Task: estimate the VASP (PBEsol) result for WS2:Ta ([Ta] = 10^20.35 cm⁻³, growth temperature 700 °C, anion share 0.1) (remark: an upper limit).
Answer: log10 of the compensating charge per cm³ 12

Task: estimate the DFT code (r2SCAN) result for 350 °C-annealed GaSb with an AlSb content of 40% and beryllium doping of 10^18.85 cm⁻³ (growth conditions: 400 °C, anion share 0.85, 10^−3 bar hydrogen) (remark: an upper limit).
Answer: log10 of the compensating charge per cm³ 12

Q: What does our DFT code (r2SCAN) give for GeO2 grown in a hydrogen ambient (10^0 bar, 900 °C, anion share 1) with Al at a doping level of 10^18 cm⁻³ and given a post-growth anneal at 850 °C (remark: hydrogen from H2 or its compound with the anion, whichever gives it the lower chemical potential; an upper limit)?
A: The log10 of the compensating charge per cm³ is 12.

Q: What does our DFT code (r2SCAN) give for CuGaO2:Mg ([Mg] = 10^18.5 cm⁻³, growth temperature 1100 °C, anion share 1, Cu share 1)?
A: The log10 of the compensating charge per cm³ is 16.17.

Task: estimate the VASP (PBEsol with hybrid band edges) result for WSe2, doped with 10^20.54 cm⁻³ Ta, grown at 1100 °C with anion share 0.6 (remark: an upper limit).
Answer: log10 of the compensating charge per cm³ 12

Q: What does HSE (33% exact exchange) defect energies in mass action give for GaAs:Be ([Be] = 10^18.2 cm⁻³, growth temperature 600 °C, anion share 0.35) (remark: an upper limit)?
A: The log10 of the compensating charge per cm³ is 12.

Task: estimate the HSE06 defect energies in mass action result for 4H-SiC, doped with 10^17.7 cm⁻³ Al, grown at 1300 °C with anion share 0.8 (remark: an upper limit).
Answer: log10 of the compensating charge per cm³ 12

Q: What does VASP (PBEsol with hybrid band edges) give for a solid solution of 50 mol% SnSe in SnS, K-doped at a level of 10^17.5 cm⁻³, after growth at 400 °C with anion share 0.9 (remark: an upper limit)?
A: The log10 of the compensating charge per cm³ is 12.

Task: estimate the HSE (33% exact exchange) defect energies in mass action result for GaAs grown in a hydrogen ambient (10^−2 bar, 750 °C, anion share 0.2) with Zn at a doping level of 10^18.1 cm⁻³ and given a post-growth anneal at 500 °C (remark: an upper limit).
Answer: log10 of the compensating charge per cm³ 12

Q: What does HSE (33% exact exchange) defect energies in mass action give for SnSe, doped with 10^18.3 cm⁻³ Na, grown at 300 °C with anion share 1 (remark: an upper limit)?
A: The log10 of the compensating charge per cm³ is 12.

Q: What does HSE06 defect energies with mass action give for WS2 with 17% WSe2, doped with 10^20.58 cm⁻³ Nb, grown at 1100 °C with anion share 0.9 (remark: an upper limit)?
A: The log10 of the compensating charge per cm³ is 12.

Q: What does VASP (PBEsol with hybrid band edges) give for a solid solution of 20 mol% MoS2 in WS2, Nb-doped at a level of 10^20.46 cm⁻³, after growth at 1100 °C with anion share 0.92 (remark: an upper limit)?
A: The log10 of the compensating charge per cm³ is 12.

Task: estimate the DFT code (r2SCAN) result for a solid solution of 50 mol% GaSb in AlSb, Zn-doped at a level of 10^17.6 cm⁻³, after growth at 500 °C with anion share 0.27 (remark: an upper limit).
Answer: log10 of the compensating charge per cm³ 12

Q: What does our DFT code (r2SCAN) give for WS2 with 10% MoS2, doped with 10^20.55 cm⁻³ Nb, grown at 800 °C with anion share 0.85 and 10^−2 bar of hydrogen, annealed at 500 °C (remark: hydrogen from H2 or its compound with the anion, whichever gives it the lower chemical potential; an upper limit)?
A: The log10 of the compensating charge per cm³ is 12.

Q: What does our DFT code (r2SCAN) give for BAs with 25% BP, doped with 10^17.44 cm⁻³ Si, grown at 900 °C with anion share 0 (remark: an upper limit)?
A: The log10 of the compensating charge per cm³ is 12.

Task: estimate the HSE06 defect energies with mass action result for MoTe2:Nb ([Nb] = 10^20.7 cm⁻³, growth temperature 800 °C, anion share 0.6) (remark: an upper limit).
Answer: log10 of the compensating charge per cm³ 12

Q: What does HSE (33% exact exchange) defect energies in mass action give for GaAs, doped with 10^18.2 cm⁻³ Cd, grown at 800 °C with anion share 0.3 (remark: an upper limit)?
A: The log10 of the compensating charge per cm³ is 12.

Q: What does our DFT code (r2SCAN) give for SnSe, doped with 10^18.52 cm⁻³ Ag and 10^18.4 cm⁻³ Pb, grown at 300 °C with anion share 1 (remark: an upper limit)?
A: The log10 of the compensating charge per cm³ is 12.

Task: estimate the DFT code (r2SCAN) result for Ga-doped Ge with a doping level of 10^20.2 cm⁻³ and a growth temperature of 900 °C (remark: an upper limit).
Answer: log10 of the compensating charge per cm³ 12

Q: What does VASP (PBEsol) give for CuAlO2, doped with 10^20 cm⁻³ Mg, grown at 1100 °C with anion share 0.72 and copper share 1?
A: The log10 of the compensating charge per cm³ is 15.86 and the supersaturation is -0.968 eV.

Task: estimate the VASP (PBEsol with hybrid band edges) result for BAs:Be ([Be] = 10^19 cm⁻³, growth temperature 900 °C, anion share 0.5) (remark: an upper limit).
Answer: log10 of the compensating charge per cm³ 12

Task: estimate the DFT code (r2SCAN) result for a solid solution of 40 mol% GaP in GaAs, Be-doped at a level of 10^17.9 cm⁻³, after growth at 900 °C with anion share 0.4 (remark: an upper limit).
Answer: log10 of the compensating charge per cm³ 12

Q: What does our DFT code (r2SCAN) give for SnS:Na ([Na] = 10^19.25 cm⁻³, growth temperature 250 °C, anion share 1) (remark: an upper limit)?
A: The log10 of the compensating charge per cm³ is 12.

Task: estimate the HSE (25% exact exchange in Si, 33% in Ge) defect energies with mass action result for Si, doped with 10^18.15 cm⁻³ B, grown at 1000 °C (remark: an upper limit).
Answer: log10 of the compensating charge per cm³ 12

Task: estimate the HSE06 defect energies in mass-action equilibrium result for Cu2O grown in a hydrogen ambient (10^0 bar, 1100 °C, anion share 1) with Na at a doping level of 10^18 cm⁻³ and given a post-growth anneal at 400 °C (remark: hydrogen from H2 or its compound with the anion, whichever gives it the lower chemical potential).
Answer: log10 of the compensating charge per cm³ 15.61

Task: estimate the VASP (PBEsol) result for ZnTe:As ([As] = 10^18.3 cm⁻³, growth temperature 700 °C, anion share 0.25) (remark: an upper limit).
Answer: log10 of the compensating charge per cm³ 12

Q: What does our DFT code (r2SCAN) give for 3C-SiC, doped with 10^18.05 cm⁻³ Ga, grown at 1400 °C with anion share 1 (remark: an upper limit)?
A: The log10 of the compensating charge per cm³ is 12.

Task: estimate the VASP (PBEsol with hybrid band edges) result for SnO:K ([K] = 10^17.5 cm⁻³, growth temperature 400 °C, anion share 1) (remark: an upper limit).
Answer: log10 of the compensating charge per cm³ 12

Task: estimate the HSE06 defect energies with mass action result for MoS2:Nb ([Nb] = 10^19.4 cm⁻³, growth temperature 1100 °C, anion share 0.9) (remark: an upper limit).
Answer: log10 of the compensating charge per cm³ 12

Task: estimate the VASP (PBEsol) result for a solid solution of 30 mol% SnSe in SnS, Na-doped at a level of 10^18.4 cm⁻³, after growth at 300 °C with anion share 1 (remark: an upper limit).
Answer: log10 of the compensating charge per cm³ 12

Q: What does VASP (PBEsol with hybrid band edges) give for a solid solution of 35 mol% WS2 in WSe2, Ta-doped at a level of 10^19 cm⁻³, after growth at 525 °C with anion share 0.6 (remark: an upper limit)?
A: The log10 of the compensating charge per cm³ is 12.

Q: What does HSE (33% exact exchange) defect energies in mass action give for 600 °C-annealed ZnSe with a ZnS content of 38% and nitrogen doping of 10^15.6 cm⁻³ (growth conditions: 600 °C, anion share 0.31, 10^0 bar hydrogen) (remark: hydrogen from H2 or its compound with the anion, whichever gives it the lower chemical potential; an upper limit)?
A: The log10 of the compensating charge per cm³ is 12.